Calculated properties

formula & symmetry & case & theory & remark & result & lab value \\
\hline
HoScRe3Os intermetallic & P63mc & (21-30) face & DFT-r2SCAN & - & workfunction 3.72 eV & - \\
zirconium tantalum nitride ZrTaN2 & R-3m & (10-14) face, slab: large & DFT-r2SCAN & - & ΔE_H* (r2SCAN) -0.55 eV & - \\
CrNi2 intermetallic & C2/m & - & DFT-r2SCAN & - & theoretical band-gap energy 0.00 eV & - \\
LaNiSn2 intermetallic & Cmcm & (001) face, spin-unpolarized & DFT-r2SCAN & - & workfunction 3.99 eV & - \\
CoSeS & P213 & - & DFT-r2SCAN & - & formation energy from the elements -0.38 eV/atom & - \\
strontiofluorite (strontium fluoride) & - & (111) face & DFT-r2SCAN & - & ionization energy 8.11 eV & SrF2 (Fm-3m): ionisation energy 10.96 eV (printed as work function, Fermi energy plus half the gap) \\
barium iron tantalate & Fm-3m & - & r2SCAN+U & - & shear elastic modulus 95 GPa; modulus of elasticity 239 GPa & - \\
KNiH9C2O10 & P-1 & (010) face & r2SCAN+U & may be polar & specific surface energy 0.52 J/m² & - \\